Simulation summary

rev-vdW-DF2 gives the reaction MoCp2Cl2* → Mo(cyclo[CCHCHCHCH])CpCl2* + H* on Mo(110) precovered with 11.4 O per nm² (in-plane cell area 1.75 nm²) (remark: the layer has a lower arrangement that the search missed; the layer rearranges into a higher form than its reference, and a lower one may exist) a C-H bond length in the transition state (breaking bond) of 1.50 angstrom, a magnitude of the TS imaginary frequency with the slab atoms held fixed of 947 cm^-1, a Bader charge on the adsorbate in the transition state (net) of -0.25 e and a ZPE difference between transition state and initial state of -0.16 eV. ωB97M-V//r2SCAN+rVV10 gives a neutral P atom on As's site in clean InAs(111)B-2×2 (1.92 nm² cell) (remark: r2SCAN+rVV10 missed its lab check) an energy of segregation from the 5th atomic layer into an adatom's place (negative when favoured) of 0.12 eV, a segregation energy E(adatom-bearing top-layer site) − E(atomic layer 5) of 0.03 eV, a segregation energy from the fifth atomic plane to a 3-fold site in the topmost plane (negative means favourable) of 0.17 eV and a segregation energy from the fifth to the third atomic layer (negative if favorable) of -0.07 eV. DD-r2SCAN predicts that a nearest-neighbor F_i–N_O pair in quartz (SiO2) (P3_221) (spin magnetic moments of 1 and 0 μB in charge states -1 and -2, respectively) (remark: it has rearranged away from the named sites; the pair isn't bound at some charges) has a mass-weighted lattice relaxation ΔQ between the -1 and -2 charge states of 11.65 amu^½ Å and a maximum atomic displacement between charge states -1 and -2 of 1.95 angstrom. optB86b-vdW gives a bilayer of GaSe-type GaInSe2 (Se-In-Ga-Se from the bottom) on ZrSe2 in AbC AccA stacking (sites lettered from the bottom, anions in capitals, strained to a common lattice) (remark: not checked against measurements; sensitive to the choice of valence shells) a vertical distance between the nearest atomic planes of adjacent layers of 3.051 angstrom.